compound  space group  case  theory  net spin moment (charge +3) [μB]  net spin moment (charge +1) [μB]  net spin moment (charge -1) [μB]  net spin moment (charge -3) [μB]
monoclinic HfO2  P21/c  C on O's site next to interstitial H  HSE06 hybrid DFT  0  0  0  0